Simulation summary

Calculations on a polar o-phase (Pca21) Hf₀.₅Zr₀.₅O₂ (001) film with 6 layers of metal ions and vacuum on both sides ([001] polar axis, Hf and Zr on alternating atomic planes, adsorption of 4 H₂O per face plus transfer of 1 H⁺ from the positive to the negative face in each 26 Å² cell) with one-shot HSE06 on r²SCAN+rVV10 orbitals and geometries (remark: not checked against measurements; rough, as the bare film leaves this phase) yield an energy change from the bare film (per cell, taking up H2O, negative if favorable) of -7.054 eV.